First-principles data

Crystal; Symmetry; Case; Method; Result
ZnCo3Al2; P4/mmm, No. 123; fixed MgCo3Al2 cell; DFT-r2SCAN; "average nearest-neighbor distance 2.475 Å; average Zn-site bond length (14 nearest neighbors) 2.671 Å"
In3AlAs4; P3m1, No. 156; fixed In3AlP4 cell; DFT-r2SCAN; "average nearest-neighbor distance 2.487 Å; average As-site bond length (4 nearest neighbors) 2.513 Å"
Al5P3AsSb; R3m, No. 160; fixed Ga5P3AsSb cell; DFT-r2SCAN; "average nearest-neighbor distance 2.403 Å; average Al-site bond length (4 nearest neighbors) 2.442 Å"
GaAl3As2Bi2; P3m1, No. 156; fixed GaAl3As2Sb2 cell; DFT-r2SCAN; "average nearest-neighbor distance 2.508 Å; average Bi-site bond length (4 nearest neighbors) 2.649 Å"
In4AlAs5; I-4m2, No. 119; fixed In4AlP5 cell; DFT-HSE06; "average nearest-neighbor distance 2.503 Å; average As-site bond length (4 nearest neighbors) 2.518 Å"
Zn7S3Te4; Imm2, No. 44; strained +4.5% in shear between [001] and [100]; DFT-HSE06; "average nearest-neighbor distance 2.464 Å; minimum first-shell distance around S 2.352 Å; longest S–neighbour distance in the first coordination sphere 2.512 Å"
Ti2MoSi6; C222; on the lattice of W2MoSi6; DFT-r2SCAN; "average nearest-neighbor distance 2.547 Å; average Ti-site bond length (10 nearest neighbors) 2.618 Å"
LiPbNO; R3m, No. 160; fixed LiGeNO cell; DFT-r2SCAN; "average nearest-neighbor distance 1.855 Å; average Pb-site bond length (4 nearest neighbors) 2.035 Å"